First-principles data

Within PBEsol + Landauer transport, L12 Al$_3$Sc Σ5 (310)[001] STGB containing Al substituted for Sc (1.89 at/nm² of solute) (remark: the same calculation in r2SCAN missed its lab check on pure metals' clean boundaries; may not be converged) is found to have a solute contribution to the specific grain boundary resistance of -0.16 fΩ m², a RA product of 1.60 fΩ m², a mean electron reflectivity of 48.2 % and a specific Landauer conductance (per unit area) of 0.3011 ×10¹⁵ S/m².
polar orthorhombic (Pca21) HfO2 with Al on 3.12% of the cation sites and Ta on 3.12% of the cation sites (stress-free, one quasi-random Hf30AlTaO64 cell, uniform polarization reversal with oxygen crossing the cation planes, through Pbcm) was studied in LDA (remark: the same calculation in r2SCAN+rVV10 missed its lab check; real films switch at far lower fields), where its ideal coercive field from the steepest point of the switching energy profile, forward equals 17.4 MV/cm and its backward intrinsic coercive field (maximum-slope estimate from the switching path) equals 16.5 MV/cm.
Within ωB97M-V//ωB97X-D3(BJ), gaseous Ru(PF3)3 (name: tris(trifluorophosphine)ruthenium) (remark: a ground state's spin is unsure) is found to have a lowest-energy spin multiplicity of 1.
the gas-phase reaction Ru(EtCp)Me(CO)2 → Ru(EtCp)Me(CO) + CO was studied in a collision-limit estimate on CCSD(T)//PBE0-D3(BJ) (remark: not checked against measurements), where its log10 of the upper limit to the high-pressure-limit rate constant (s⁻¹) at 200 °C equals -3.9, its log10 of the upper limit to the high-pressure-limit rate constant (s⁻¹) at 300 °C equals 0.0 and its log10 of the upper limit to the high-pressure-limit rate constant (s⁻¹) at 400 °C equals 2.8.
Within rev-vdW-DF2//r2SCAN+rVV10, the reaction Si-H* + Hf(NEt2)4 → Si-Hf(NEt2)3* + HNEt2 (ligand exchange on a hydrogen-ended surface) on Si(100)-2×1 with both atoms of every dimer capped by a single H (surface supercell of 1.18 nm²) (remark: not checked against measurements; a lower path may exist) is found to have an overall activation energy, largest rise from any state to a later one, with desorption included of 0.73 eV.
Within r2SCAN+rVV10, HF adsorbed on the clean m-ZrO$_2$(001) surface (coverage 0.93 per nm², reacted: split into F (on Zr) and H (on O), 1 F-H bond opened) (remark: the surface is metastable, as it has a lower form) is found to have a non-local dispersion part of the adsorption energy of -0.10 eV.
Within transition-state theory on optB88-vdW//r2SCAN+rVV10 (no better than guessing on published processes), the initial uptake of MoO2Cl2 after the inhibitor (dimethylamino)trimethylsilane (100 Pa; a layer with a one-molecule gap in each cell wherever it stays) on bare Mo(110) against β-Si$_3$N$_4$(0001) with OH and NH densities of 6.0 and 6.0 nm⁻² (precursor partial pressure 10 Pa) (remark: r2SCAN+rVV10 missed its lab check on sticking probabilities; first steps on ideal surfaces, not a film's selectivity; the slab has a lower form; this approach missed its lab check on selectivity; uptake on Mo(110) may be too high; uptake on hydroxylated Si3N4 may be too high) is found to have a log₁₀ of the uptake-rate ratio of Mo(110) to hydroxylated Si$_3$N$_4$ at 250 °C of 3.1, a log₁₀ of the uptake-rate ratio of Mo(110) to hydroxylated Si$_3$N$_4$ at 400 °C of 3.3 and a log₁₀ of the uptake-rate ratio of Mo(110) to hydroxylated Si$_3$N$_4$ at 550 °C of 3.4.
Within r2SCAN, Si at the Σ11 (332)[1-10] symmetric tilt grain boundary in bcc Mo (substituting for Mo 0.7 Å from the boundary plane, one solute atom per 0.93 nm²) (remark: this method missed its lab check) is found to have a ΔE$_{seg}$ (bulk Mo substitutional reference, negative = exothermic segregation) of -0.68 eV.
Within HISS, interstitial H at the interface between SiO$_2$ and Si$_{0.75}$Ge$_{0.25}$(001) strained to the Si lattice (1.9 Å into the amorphous SiO2 from interface 2, bonded to 1 O at charge +1, bonded to 1 Si at charge -1, Fermi level at the VBM of Si0.75Ge0.25, against H2 molecules) (remark: one site in one model; a lower state of another sort isn't counted; its depth differs with its charge; not checked against measurements) is found to have a formation energy, charge state -1 of 2.29 eV.
Within ωB97M-V//ωB97X-D3(BJ), the gas-phase ion-pair dissociation e⁻ + GeCl$_2$(NH$_2$) → GeCl(NH$_2$)⁺ + Cl⁻ + e⁻ (remark: not checked against measurements) is found to have a thermochemical threshold E$_{th}$(0 K) of 7.81 eV.
the reaction Al(acac)Cl2* → AlCl2* + acac* on Al/Co-terminated CoAl(110) (acac: acetylacetonate) was studied in harmonic transition-state theory on optB88-vdW//rev-vdW-DF2 (remark: the same calculation in rev-vdW-DF2 missed its lab check on barriers), where its log10 k$_f$(200 °C) in s⁻¹ equals 4.3, its log10 k$_f$(300 °C) in s⁻¹ equals 5.8, its log10 k$_f$(400 °C) in s⁻¹ equals 6.9, its log10(k$_{rev}$/s⁻¹) at 300 °C, per site at unit coverages equals 11.3 and its log10 of the probability of reaction per surface impingement from the gas at 300 °C equals 0.0.
Within HSE06, tetragonal HfO$_2$ in P42/nmc with Y at 12.5% and Si at 6.25% of the cation sites and O vacancies at 3.12% of the O sites for charge neutrality (zero stress, one Hf$_{26}$Y$_4$Si$_2$O$_{62}$ special quasirandom structure (SQS)) (remark: not checked against measurements; the tetragonal cell is distorted, and is tetragonal only on average) is found to have a shortest lattice parameter of the pseudocubic cell of 5.099 Å, a middle pseudocubic lattice parameter of 5.128 Å and a largest pseudocubic lattice parameter of 5.133 Å.
Within RPBE-D3//r2SCAN+rVV10, CF$_2$ adsorbed on the clean m-HfO$_2$(001) surface (coverage 0.95 per nm², reacted: split into CF (on Hf and O) and F (on Hf), 1 C-F bond opened) (remark: not checked against measurements; the surface is metastable, as it has a lower form) is found to have a reactive adsorption energy relative to the gas-phase molecule (negative = exothermic) of -3.62 eV.
K-substituted m-phase ZrO$_2$ (P21/c) with a K cation fraction of 6.25% and a compensating O-vacancy fraction of 4.69% (zero stress, one Zr$_{30}$K$_2$O$_{61}$ special quasirandom structure (SQS)) was studied in r2SCAN+rVV10, where its monoclinic angle equals 98.7 ° and its cell volume normalised by the number of cation sites equals 35.35 Å^3.
Within RPBE, a single Ti adatom on the Cu(100) surface (remark: the same calculation in r2SCAN+rVV10 missed its lab check on metal adatoms) is found to have an adsorption energy referenced to the isolated gas-phase atom (negative if bound) of -3.079 eV.
wurtzite Al0.75Sc0.25N with Y on 16.7% of the cation sites ((0001) film at 0% biaxial strain, one quasi-random Al28Sc12Y8N48 cell, single domain) was studied in r2SCAN+rVV10 (remark: not checked against measurements), where its stiffness coefficient C11 equals 263 GPa, its stiffness coefficient C12 equals 145 GPa, its stiffness coefficient C13 equals 129 GPa, its stiffness coefficient C33 equals 194 GPa and its stiffness coefficient C44 equals 90 GPa.
gaseous BHBr⁻ (singlet, anion of: bromohydridoboron) was studied in ωB97X-D3(BJ), where its harm. freq. (mode 1/3, ascending) equals 392 cm-1, its harm. freq. (mode 2/3, ascending) equals 960 cm-1 and its harm. freq. (mode 3/3, ascending) equals 2265 cm-1.
yttrium on the hafnium sublattice at the 90-degree head-to-tail (011) domain wall in Pca21-phase Hf$_{0.5}$Zr$_{0.5}$O$_2$ (a twin that exchanges b and c, by the operation (a,c,b), cations ordered in planes that alternate along a, charge -1, defect at (0, 0, 0) of the non-polar parent's cell, one defect per 75 Å² of wall) was studied in PBEsol on r2SCAN+rVV10 geometries (remark: not checked against measurements; the periodic cell distorts the wall's potential step; a deeper place may be missing; uncorrected for its images' field, which can attract the wall), where its binding energy of the defect to the domain wall, positive for attraction equals 0.059 eV.
Within ωB97M-V/SMD//B3LYP-D4 with 12 explicit outer waters, [Cu(C$_7$H$_5$O$_2$)(H$_2$O)$_5$]⁺ dissolved in water (octahedral, doublet, ligand bound by 1 carboxyl O; ligand, in any protonation state: benzoate) is found to have a net intrinsic atomic orbital charge of the outer-sphere water molecules of 0.31 e.
a regular O atom near the interface of Al2O3 on cation-terminated In0.5Ga0.5As(001) (0.6 Å into the amorphous Al2O3 from interface 2, the lower cation-terminated (001) face of In0.5Ga0.5As against Al2O3, total charge +1, reaction: H in a bond of the channel → H on the interface's O) was studied in r2SCAN + harmonic transition-state theory (remark: one path at one site in one model; the bonds that change differ from those named; only H's modes are counted; no tunnelling; not checked against measurements), where its forward H/D kinetic isotope effect at 125 °C equals 2.3, its forward H/D kinetic isotope effect at 400 °C equals 1.8, its ratio of reverse rate constants for H and D, k$_r$(H)/k$_r$(D), at 125 °C equals 5.6 and its ratio of reverse rate constants for H and D, k$_r$(H)/k$_r$(D), at 400 °C equals 2.9.
A zinc interstitial ($\mathrm{Zn_{i}}$) in In$_4$AsP$_3$ (P$\bar{4}$3m) (ordered phase of the alloy) was studied in G0W0 from r2SCAN + r2SCAN+rVV10 relaxation energies (remark: a lower state may be missing; not converged with the cell's size; not checked against measurements), where its ε(+2/+1) − E$_v$ equals 1.17 eV.
Within PBEsol, charge-compensated Al/Sc co-doped polar orthorhombic ZrO$_2$ (Pca2_1) with Al on 3.12% and Sc on 3.12% of cation sites and vacancies on 1.56% of O sites (zero external stress, one Zr$_{30}$AlScO$_{63}$ SQS supercell, one domain, index 1 for the long axis and 3 for the polar axis, pointing along P relative to fluorite) (remark: not checked against measurements) is found to have a stiffness coefficient C11 of 331 GPa, a stiffness coefficient C22 of 367 GPa, a stiffness coefficient C33 of 364 GPa, a stiffness coefficient C23 of 124 GPa, a stiffness coefficient C13 of 102 GPa and a stiffness coefficient C12 of 135 GPa.
Within r2SCAN+rVV10, polar orthorhombic (Pca21) Hf0.5Zr0.5O2 with Zn on 9.38% of the cation sites and compensating vacancies on 4.69% of the O sites (stress-free, one quasi-random Zr15Hf14Zn3O61 cell, single domain, axis 1 the long one and 3 along the polarization as counted from fluorite) (remark: linear only in small strains) is found to have a clamped-ion e33 of 0.53 C/m², an internal-strain contribution to the piezoelectric constant e33 of -1.27 C/m² and a C33 (clamped-ion) of 424 GPa.
An In atom (bonded to 6 O; 2.83 Å from the defect) at interstitial H (charge +1; as a hydroxyl; nearest metals Zn at 2.5 Å, In at 2.6 Å, Zn at 2.6 Å, In at 2.8 Å and In at 3.0 Å) in underdense amorphous InGaZnO$_4$ of density 4.75 g/cm³ was studied in LAK on r2SCAN geometries (remark: such values missed their lab check, which had only other elements; a learned potential made the glass), where its ¹¹⁵In quadrupolar coupling constant C_Q equals 130 MHz.